We ran DFT-r2SCAN on a Fe dopant on a Si site in β-Si$_3$N$_4$ in P6$_3$/m, no. 176 (net spin 4 μB at charge 0 and 5 μB at charge -1) (remark: the spin is unsure; may be a broken-symmetry spin state; such values missed their lab check) and found that its energy of the effective phonon mode at charge 0, 1D configuration coordinate for the 0/-1 transition is 71 meV, its relaxation energy in charge state -1, from the equilibrium geometry of charge state 0 is 0.63 eV, its Huang-Rhys parameter for charge state -1, from the relaxed geometry of charge state 0 is 7.2, its energy of the effective phonon mode at charge -1, 1D configuration coordinate for the 0/-1 transition is 76 meV and its full width at half maximum of the emission band at 0 K for electron capture at charge 0 is 0.59 eV.
When a Zn-on-Ga antisite in monoclinic indium gallium zinc oxide (InGaZnO$_4$) in P2/m, no. 10 (with its cations ordered, net spin 2 μB at charge +1 and 1 μB at charge 0, in a metastable form at charge +1) is calculated with DD-r²SCAN (remark: such values missed their lab check), the energy of the effective phonon mode at charge +1, 1D configuration coordinate for the +1/0 transition is 24 meV, the relaxation energy in charge state 0, from the equilibrium geometry of charge state +1 is 1.23 eV, the Huang-Rhys parameter for charge state 0, from the relaxed geometry of charge state +1 is 36, the energy of the effective phonon mode at charge 0, 1D configuration coordinate for the +1/0 transition is 30 meV and the full width at half maximum of the emission band at 0 K for electron capture at charge +1 is 0.48 eV.
When a Ca dopant on a Hf site in monoclinic HfO$_2$ (net spin 1 μB at charge -1 and 0 μB at charge -2) is calculated with DFT-HSE06 (remark: one charge is never the lowest (negative U); such values missed their lab check), the energy of the effective phonon mode at charge -1, 1D configuration coordinate for the -1/-2 transition is 28 meV, the relaxation energy in charge state -2, from the equilibrium geometry of charge state -1 is 1.32 eV, the Huang-Rhys parameter for charge state -2, from the relaxed geometry of charge state -1 is 36, the energy of the effective phonon mode at charge -2, 1D configuration coordinate for the -1/-2 transition is 32 meV and the full width at half maximum of the emission band at 0 K for electron capture at charge -1 is 0.55 eV.
We ran DFT-r2SCAN on a Co dopant on a Hf site in monoclinic ordered Hf$_{0.5}$Zr$_{0.5}$O$_2$ in Pc, no. 7 (net spin 2 μB at charge +1 and 3 μB at charge 0, in a metastable form at charge 0) (remark: the same atoms are lower as another defect; a lower electronic state was found; such values missed their lab check) and found that its energy of the effective phonon mode at charge +1, 1D configuration coordinate for the +1/0 transition is 32 meV, its relaxation energy in charge state 0, from the equilibrium geometry of charge state +1 is 1.09 eV, its Huang-Rhys parameter for charge state 0, from the relaxed geometry of charge state +1 is 35, its energy of the effective phonon mode at charge 0, 1D configuration coordinate for the +1/0 transition is 26 meV and its full width at half maximum of the emission band at 0 K for electron capture at charge +1 is 0.50 eV.
When a Mg dopant on a Ga site in beta-Ga$_2$O$_3$ (on the Ga site with 6 O neighbours at a mean 2.00 Å, net spin 1 μB at charge 0 and 0 μB at charge -1) is calculated with DFT-HSE06 (remark: this level is far from its measurements; such values missed their lab check), the energy of the effective phonon mode at charge 0, 1D configuration coordinate for the 0/-1 transition is 30 meV, the relaxation energy in charge state -1, from the equilibrium geometry of charge state 0 is 1.34 eV, the Huang-Rhys parameter for charge state -1, from the relaxed geometry of charge state 0 is 32, the energy of the effective phonon mode at charge -1, 1D configuration coordinate for the 0/-1 transition is 37 meV and the full width at half maximum of the emission band at 0 K for electron capture at charge 0 is 0.58 eV.
We ran HISS on a La vacancy in hexagonal La$_2$O$_3$ in P$\bar{3}$m1, no. 164 (net spin 1 μB at charge -2 and 0 μB at charge -3) (remark: one charge is never the lowest (negative U); such values missed their lab check) and found that its energy of the effective phonon mode at charge -2, 1D configuration coordinate for the -2/-3 transition is 22 meV, its relaxation energy in charge state -3, from the equilibrium geometry of charge state -2 is 1.39 eV, its Huang-Rhys parameter for charge state -3, from the relaxed geometry of charge state -2 is 49, its energy of the effective phonon mode at charge -3, 1D configuration coordinate for the -2/-3 transition is 24 meV and its full width at half maximum of the emission band at 0 K for electron capture at charge -2 is 0.52 eV.
When Au in an interstitial position in diamond cubic Si in Fd$\bar{3}$m, no. 227 (net spin 1 μB at charge 0 and 0 μB at charge -1, in a metastable form at charge 0) is calculated with DFT-r2SCAN (remark: one charge is never the lowest (negative U); one vibration describes it poorly; such values missed their lab check), the energy of the effective phonon mode at charge 0, 1D configuration coordinate for the 0/-1 transition is 16 meV and the energy of the effective phonon mode at charge -1, 1D configuration coordinate for the 0/-1 transition is 13 meV.
We ran DFT-r2SCAN on a Mg–Sn defect pair (Mg$_{\mathrm{Si}}$–Sn$_{\mathrm{Si}}$) in alpha-quartz SiO$_2$ in P3$_2$21, no. 154 (net spin 2 μB at charge +2 and 1 μB at charge +1, in a metastable form at charge +1) (remark: it has rearranged away from the named sites; the same atoms are lower as another defect; one charge would lose its carrier to a band; such values missed their lab check) and found that its energy of the effective phonon mode at charge +2, 1D configuration coordinate for the +2/+1 transition is 27 meV, its relaxation energy in charge state +1, from the equilibrium geometry of charge state +2 is 1.07 eV, its Huang-Rhys parameter for charge state +1, from the relaxed geometry of charge state +2 is 26, its energy of the effective phonon mode at charge +1, 1D configuration coordinate for the +2/+1 transition is 32 meV and its full width at half maximum of the emission band at 0 K for electron capture at charge +2 is 0.59 eV.
We ran DD-r²SCAN on a Pd dopant on a Zn site in wurtzite ZnO in P6$_3$mc, no. 186 (net spin 2 μB at charge +2 and 3 μB at charge +1) (remark: a lower electronic state was found; one vibration describes it poorly; such values missed their lab check) and found that its energy of the effective phonon mode at charge +2, 1D configuration coordinate for the +2/+1 transition is 41 meV, its Huang-Rhys parameter for charge state +1, from the relaxed geometry of charge state +2 is 41, its energy of the effective phonon mode at charge +1, 1D configuration coordinate for the +2/+1 transition is 38 meV and its full width at half maximum of the emission band at 0 K for electron capture at charge +2 is 0.43 eV.
We ran DFT-r2SCAN on a Be dopant on an In site in cubic In$_2$O$_3$ (on the In site with 6 O neighbours at a mean 2.19 Å, net spin 1 μB at charge 0 and 0 μB at charge -1) (remark: the same atoms are lower as another defect; such values missed their lab check) and found that its energy of the effective phonon mode at charge 0, 1D configuration coordinate for the 0/-1 transition is 25 meV, its relaxation energy in charge state -1, from the equilibrium geometry of charge state 0 is 0.91 eV, its Huang-Rhys parameter for charge state -1, from the relaxed geometry of charge state 0 is 24 and its energy of the effective phonon mode at charge -1, 1D configuration coordinate for the 0/-1 transition is 33 meV.
We ran HISS on a Ga dopant on a P site in cubic InP in F$\bar{4}$3m, no. 216 (net spin 2 μB at charge +2 and 3 μB at charge +1) (remark: one charge is never the lowest (negative U); the same atoms are lower as another defect; the spin is unsure; such values missed their lab check) and found that its energy of the effective phonon mode at charge +2, 1D configuration coordinate for the +2/+1 transition is 9 meV, its relaxation energy in charge state +1, from the equilibrium geometry of charge state +2 is 0.79 eV, its Huang-Rhys parameter for charge state +1, from the relaxed geometry of charge state +2 is 43, its energy of the effective phonon mode at charge +1, 1D configuration coordinate for the +2/+1 transition is 18 meV and its full width at half maximum of the emission band at 0 K for electron capture at charge +2 is 0.24 eV.
When a Ca dopant on an Al site in sapphire (Al$_2$O$_3$) (net spin 2 μB at charge +1 and 1 μB at charge 0) is calculated with DFT-HSE06 (remark: such values missed their lab check), the energy of the effective phonon mode at charge +1, 1D configuration coordinate for the +1/0 transition is 54 meV, the relaxation energy in charge state 0, from the equilibrium geometry of charge state +1 is 1.53 eV, the Huang-Rhys parameter for charge state 0, from the relaxed geometry of charge state +1 is 21 and the energy of the effective phonon mode at charge 0, 1D configuration coordinate for the +1/0 transition is 65 meV.
When a vacancy of Si in zinc-blende SiGe in F-43m (an ordered alloy, net spin 1 μB at charge +1 and 0 μB at charge 0) is calculated with DD-r²SCAN (remark: the spin is unsure; a lower electronic state was found; such values missed their lab check), the energy of the effective phonon mode at charge +1, 1D configuration coordinate for the +1/0 transition is 8 meV, the relaxation energy in charge state 0, from the equilibrium geometry of charge state +1 is 0.21 eV, the Huang-Rhys parameter for charge state 0, from the relaxed geometry of charge state +1 is 23, the energy of the effective phonon mode at charge 0, 1D configuration coordinate for the +1/0 transition is 9 meV and the full width at half maximum of the emission band at 0 K for electron capture at charge +1 is 0.04 eV.
We ran DFT-r2SCAN on a Li dopant on a Ga site in α-GaN (net spin 1 μB at charge -1 and 0 μB at charge -2) (remark: such values missed their lab check) and found that its energy of the effective phonon mode at charge -1, 1D configuration coordinate for the -1/-2 transition is 30 meV, its relaxation energy in charge state -2, from the equilibrium geometry of charge state -1 is 0.56 eV, its Huang-Rhys parameter for charge state -2, from the relaxed geometry of charge state -1 is 11, its energy of the effective phonon mode at charge -2, 1D configuration coordinate for the -1/-2 transition is 44 meV and its full width at half maximum of the emission band at 0 K for electron capture at charge -1 is 0.44 eV.
When O in an interstitial position in 4H-SiC (net spin 1 μB at charge -1 and 0 μB at charge -2, in a metastable form at charge -1) is calculated with DFT-r2SCAN (remark: one charge is never the lowest (negative U); such values missed their lab check), the energy of the effective phonon mode at charge -1, 1D configuration coordinate for the -1/-2 transition is 45 meV, the relaxation energy in charge state -2, from the equilibrium geometry of charge state -1 is 0.68 eV, the Huang-Rhys parameter for charge state -2, from the relaxed geometry of charge state -1 is 11, the energy of the effective phonon mode at charge -2, 1D configuration coordinate for the -1/-2 transition is 61 meV and the full width at half maximum of the emission band at 0 K for electron capture at charge -1 is 0.56 eV.
We ran DFT-HSE06 on F in an interstitial position in monoclinic ZrO$_2$ in P2$_1$/c, no. 14 (net spin 1 μB at charge 0 and 0 μB at charge -1, in a metastable form at charge 0) (remark: such values missed their lab check) and found that its energy of the effective phonon mode at charge 0, 1D configuration coordinate for the 0/-1 transition is 36 meV, its relaxation energy in charge state -1, from the equilibrium geometry of charge state 0 is 1.64 eV, its Huang-Rhys parameter for charge state -1, from the relaxed geometry of charge state 0 is 38, its energy of the effective phonon mode at charge -1, 1D configuration coordinate for the 0/-1 transition is 39 meV and its full width at half maximum of the emission band at 0 K for electron capture at charge 0 is 0.65 eV.